Relaxed structures from a DFT study of PtI adsorbed on Pt(111)

They can include metastable forms and reference structures, such as a clean host or a free molecule. Learned potentials proposed many of the starting structures, and made any amorphous part.

A slab (IPt77), relaxed in rev-vdW-DF2 with the first 38 atoms held:
78
Lattice="12.1874 0 0 -6.0937 10.5546 0 0 0 22.5" pbc="T T F"
Pt 0 0 6
Pt 4.811 0.555 6
Pt 9.622 1.111 6
Pt 2.245 1.667 6
Pt 7.056 2.222 6
Pt -0.321 2.777 6
Pt 4.49 3.333 6
Pt 9.301 3.889 6
Pt 1.924 4.444 6
Pt 6.735 5 6
Pt -0.641 5.555 6
Pt 4.169 6.111 6
Pt -3.207 6.666 6
Pt 1.604 7.222 6
Pt 6.414 7.777 6
Pt -0.962 8.333 6
Pt 3.849 8.888 6
Pt -3.528 9.444 6
Pt 1.283 9.999 6
Pt 3.207 0.37 8.283
Pt 8.018 0.926 8.283
Pt 0.641 1.481 8.283
Pt 5.452 2.037 8.283
Pt 10.263 2.592 8.283
Pt 2.886 3.148 8.283
Pt 7.697 3.703 8.283
Pt 0.321 4.259 8.283
Pt 5.132 4.814 8.283
Pt -2.245 5.37 8.283
Pt 2.566 5.925 8.283
Pt 7.377 6.481 8.283
Pt 0 7.036 8.283
Pt 4.811 7.592 8.283
Pt -2.566 8.147 8.283
Pt 2.245 8.703 8.283
Pt -5.132 9.258 8.283
Pt -0.321 9.814 8.283
Pt 4.49 10.369 8.283
Pt 1.617 0.174 10.54
Pt 11.242 1.28 10.534
Pt 8.666 2.391 10.543
Pt 1.303 2.951 10.536
Pt 6.099 3.505 10.541
Pt -1.268 4.059 10.532
Pt 3.539 4.611 10.541
Pt 8.346 5.167 10.532
Pt 5.775 6.286 10.536
Pt -1.598 6.848 10.547
Pt -4.159 7.953 10.543
Pt 5.461 9.059 10.532
Pt 2.889 10.178 10.545
Pt 6.406 0.733 10.551
Pt 3.864 1.832 10.563
Pt 0.98 5.744 10.571
Pt 3.198 7.393 10.575
Pt 0.651 8.506 10.568
Pt -1.913 9.634 10.553
Pt 9.699 1.123 12.839
Pt 2.266 1.644 12.849
Pt 7.081 2.224 12.838
Pt -0.283 2.754 12.834
Pt 9.322 3.865 12.835
Pt 1.957 4.398 12.84
Pt 6.755 4.976 12.836
Pt -0.631 5.486 12.83
Pt 4.211 6.073 12.839
Pt -3.236 6.613 12.836
Pt 6.429 7.755 12.838
Pt -1.036 8.208 12.791
Pt 3.923 8.874 12.832
Pt -3.525 9.427 12.841
Pt 1.43 10.044 12.789
Pt -6.052 10.538 12.84
Pt 4.805 0.578 12.92
Pt 4.514 3.32 12.85
Pt 1.645 7.173 12.941
Pt -0.169 9.617 14.759
I 1.306 7.639 15.56

A slab (IPt77), relaxed in rev-vdW-DF2 with the first 38 atoms held:
78
Lattice="12.1874 0 0 -6.0937 10.5546 0 0 0 22.5" pbc="T T F"
Pt 0 0 6
Pt 4.811 0.555 6
Pt 9.622 1.111 6
Pt 2.245 1.667 6
Pt 7.056 2.222 6
Pt -0.321 2.777 6
Pt 4.49 3.333 6
Pt 9.301 3.889 6
Pt 1.924 4.444 6
Pt 6.735 5 6
Pt -0.641 5.555 6
Pt 4.169 6.111 6
Pt -3.207 6.666 6
Pt 1.604 7.222 6
Pt 6.414 7.777 6
Pt -0.962 8.333 6
Pt 3.849 8.888 6
Pt -3.528 9.444 6
Pt 1.283 9.999 6
Pt 3.207 0.37 8.283
Pt 8.018 0.926 8.283
Pt 0.641 1.481 8.283
Pt 5.452 2.037 8.283
Pt 10.263 2.592 8.283
Pt 2.886 3.148 8.283
Pt 7.697 3.703 8.283
Pt 0.321 4.259 8.283
Pt 5.132 4.814 8.283
Pt -2.245 5.37 8.283
Pt 2.566 5.925 8.283
Pt 7.377 6.481 8.283
Pt 0 7.036 8.283
Pt 4.811 7.592 8.283
Pt -2.566 8.147 8.283
Pt 2.245 8.703 8.283
Pt -5.132 9.258 8.283
Pt -0.321 9.814 8.283
Pt 4.49 10.369 8.283
Pt 1.609 0.181 10.547
Pt 11.236 1.286 10.543
Pt 8.669 2.393 10.532
Pt 6.096 3.512 10.544
Pt -1.268 4.062 10.54
Pt 8.357 5.169 10.533
Pt 5.78 6.279 10.543
Pt -1.583 6.839 10.536
Pt 3.213 7.394 10.541
Pt -4.154 7.948 10.531
Pt 0.653 8.499 10.541
Pt 5.46 9.056 10.532
Pt 2.889 10.174 10.536
Pt 6.405 0.726 10.573
Pt 3.859 1.839 10.57
Pt 1.296 2.966 10.554
Pt 3.521 4.622 10.551
Pt 0.979 5.72 10.563
Pt -1.905 9.633 10.572
Pt 9.638 1.089 12.837
Pt 2.174 1.539 12.793
Pt 7.131 2.208 12.83
Pt -0.315 2.76 12.84
Pt 4.638 3.377 12.789
Pt 9.344 3.871 12.839
Pt 6.814 5.011 12.839
Pt -0.619 5.532 12.849
Pt 4.196 6.112 12.839
Pt -3.169 6.642 12.833
Pt 6.438 7.753 12.835
Pt -0.928 8.286 12.84
Pt 3.871 8.864 12.835
Pt -3.516 9.373 12.832
Pt 1.326 9.961 12.839
Pt 6.067 10.5 12.837
Pt 4.853 0.505 12.941
Pt 1.921 4.466 12.92
Pt 1.629 7.208 12.85
Pt 3.041 2.951 14.76
I 4.525 0.98 15.559
